Simulation summary

Within rev-vdW-DF2, the band of the rock of CH3 bonded to C (mixed with the rock of CH2 bonded to C and O; the 3rd highest in wavenumber of 3 such; one mode per cell) at the reacting site after the step O-H* + SiMe3(OEt) → O-SiMe2(OEt)* + CH4 on amorphous SiO2 with 4.1 OH per nm² (1.5 nm² cell) (remark: such values missed their lab check in r2SCAN+rVV10; one small patch, and a learned potential made the glass; the product may have lower forms) is found to have an ω_harm of 779 cm-1.